DFT results

Calculations on a neutral Va_Mg center in Ag3Mg5 (I4/mcm) (Mg-rich conditions) with r2SCAN meta-GGA yield an E_f of 0.69 eV.
With r2SCAN meta-GGA, we obtain for the (110) surface of Ag16BiIn7B8S32 (I-4) a surface energy of 0.31 J m⁻².
With r2SCAN meta-GGA, we obtain for CrMg7Ag24F48 (P-1) an E_form of -1.99 eV/atom.
Calculations on the (2 1 1) face of ordered Zr0.75Ti0.25O2 (P-1) with r2SCAN meta-GGA yield a surface energy of 1.14 J m⁻².
With r2SCAN meta-GGA, we obtain for Zn2PtTi (Fm-3m) (spin polarization neglected) a calculated bandgap energy of 0.00 eV.
With r2SCAN meta-GGA, we obtain for kusachiite (bismuth cuprate) (species: O2) an O2 release energy of 3.44 eV per molecule and a relative mass loss Δm/m0 for the first O2 release step of 2.9 %.
With r2SCAN+rVV10, without spin-orbit coupling, over all directions, we obtain for Tl3TaSe4 (I-43m) a CBM effective mass of 0.80 m₀.
Calculations on GaIn2Sb3 (I-4m2) with r2SCAN+rVV10 yield an E_form of -0.19 eV/atom.
In experiments on Ge0.5Na0.5Sb0.5Te1.5 (alloy, cubic, Fm-3m), the density is 5.64 g/cm³ (X-ray density, metastable, quenched). With r2SCAN+rVV10, we obtain for NaGeSbTe3 (P3m1) a volumetric mass density of 5.61 g/cm3, an energy relative to the most stable decomposition products of 24 meV atom⁻¹ and an energy of cohesion of 2.94 eV/atom.
With HSE06 hybrid DFT, we obtain for TiNa2OS2 (P21/c) a calculated direct gap Eg^dir of 3.66 eV.
In the lab, Sr3Al2O6 (Pa-3) shows a band gap of 6.3 eV. With HSE06 hybrid DFT, we obtain for tristrontium aluminate (I4/mmm) a calculated direct gap Eg^dir of 3.90 eV, a calculated electronic band gap Eg with SOC included of 3.68 eV, a volumetric mass density of 4.85 g/cm3 and an energy relative to the most stable decomposition products of 56 meV atom⁻¹.
With r2SCAN meta-GGA, we obtain for the (0001) face of VZr27Te26 (P-6m2) a surface energy of 1.36 J m⁻².
Calculations on GaHg2CuSe4 (I-42m) with HSE06+D3 yield an E_form of -0.42 eV/atom.
With r2SCAN+D4, we obtain for TaNbSe (P4/nmm) an exfoliation energy per unit area of 26.8 meV/Å^2 and an E_exf (no vdW term) of 9.72 meV/Å^2.
Calculations on rutile germanium(IV) oxide (P42/mnm) with HSE06 with spin-orbit coupling where it matters, over all directions yield a CBM effective mass of 0.28 m₀.
With the study of a defect (r2SCAN, against HSE06's band edges), we obtain for interstitial N in Ba2Y2O5 (C2/m) a formation energy of the defect with the Fermi level at mid-gap, under growth conditions that favour it of 4.40 eV and an interstitial formation energy at mid-gap (elemental reference) of 3.37 eV.